hybrid DFT (HSE06) predicts that In5As3S3 (Pmm2) (+3.6% biaxial strain in the (010) plane) has a computed band gap of 1.0 eV.
LC-ωPBE predicts that CoBaNaH6 (F-43m, no. 216) ([110], [001] shear strain component = +1.12%) has a computed band gap of 9.7 eV.
hybrid DFT (HSE06) gives Nb2TaBa4LiO12 (I4/mmm, no. 139) a computed band gap of 4.1 eV.
DFT (r2SCAN) predicts that Ni6PdPt2Fe3 (Pmm2, no. 25) (under 10 GPa) has a computed band gap of 0.0 eV.